First-principles data

## triclinic CdBrCl₂ (space group P-1)
r2SCAN+rVV10 shifted to the HSE06 gap results
static index of refraction (electronic only): 1.78
electronic dielectric constant: 3.18
index of refraction at 589 nm: 1.82
long-wavelength Δn: 0.171
birefringence Δn at 589 nm: 0.187
energy at which direct absorption first reaches 1 per micrometre: 3.84 eV

## orthorhombic Ti₂TaMn₂ (space group Cmcm)
r2SCAN results
mean Bader atomic volume of titanium: 10.9 Å^3
mean Bader atomic volume of tantalum: 17.2 Å^3
mean Bader atomic volume of manganese: 16.1 Å^3

## Na2RuNbO6 (space group P21/c)
r2SCAN results
maximum sphere-projected spin moment: 1.43 μB
average spin splitting in the highest 1 eV of occupied states: 0.014 eV
mean spin-splitting energy over the first 1 eV of the unoccupied bands: 0.007 eV
energy of the lowest competing magnetic order relative to the lowest altermagnetic order: -4.2 meV per magnetic atom

## C10H11ClN2OS (space group P-1)
HSE06 results
calculated E_g (direct): 4.08 eV
calculated E_g (with SOC): 4.02 eV

## orthorhombic Ba₂Au₂In (space group Cmmm)
r2SCAN results
ρλ along the worst axis: 20.9 ×10⁻¹⁶ Ω m²

## orthorhombic Mg₃Ni₂Si₃ (space group Cmcm)
r2SCAN results
mean Bader atomic volume of magnesium: 5.9 Å^3
mean Bader atomic volume of nickel: 18.0 Å^3
mean Bader atomic volume of silicon: 22.3 Å^3

## tetragonal ScTi₂TaC₄ (space group I4/mmm)
r2SCAN results
principal component of the electric field gradient at the scandium site: 1.72 ×10²¹ V/m²
asymmetry parameter of the electric field gradient at Sc: 0.00
magnitude of C_Q(Sc): 9.17 MHz
Sc NQR frequency ν_NQR (highest line): 1.96 MHz
principal component of the electric field gradient at the titanium site: -0.20 ×10²¹ V/m²
asymmetry parameter of the electric field gradient at Ti: 0.00

## triclinic C₁₆H₁₈ClNO₃ (space group P-1)
r2SCAN+rVV10 results
m_h* (2° from a): 1.2 m_e
hole effective mass at 4° from the normal to the ac plane: 32 m_e

## monoclinic LiPaI₄ (space group C2/m)
r2SCAN+rVV10 shifted to the HSE06 gap results
calculated absorption onset energy minus bandgap: 0.08 eV
energy at which direct absorption first reaches 10 per micrometre: 1.45 eV
linear absorption coefficient (direct transitions, 589 nm): 0.80 per μm
ideal solar conversion efficiency of a 0.5 micron thick PV cell without phonon-assisted absorption: 22.4 %

## monoclinic C₆H₉GdO₉ (space group P2₁)
r2SCAN+rVV10 results
heat of formation: -1.12 eV atom⁻¹

## monoclinic BaSn₄Bi₂ (space group C2/m)
r2SCAN+rVV10 results
5d-projected local density of states at the Fermi level per eV per barium atom: 0.30
5s-projected local density of states at the Fermi level per eV per tin atom: 0.059
5p-projected local density of states at the Fermi level per eV per tin atom: 0.30
6s-projected local density of states at the Fermi level per eV per bismuth atom: 0.032
6p-projected local density of states at the Fermi level per eV per bismuth atom: 0.42

## tetragonal Ni₁₅GaSi₄ (space group P4/mmm)
r2SCAN results
minimum nickel–silicon bond distance d_min: 2.42 Å
d_NN(Ni–Ni): 2.44 Å
minimum nickel–gallium bond distance d_min: 2.46 Å